Calculated properties

ScAl3N4 (space group Amm2) | TASK | computed TASK lowest direct band gap minus fundamental band gap 0.36 eV
lutetium titanium tantalum oxide (LuTiTaO6) (space group P21/c) | TASK | computed TASK lowest direct band gap minus fundamental band gap 0.00 eV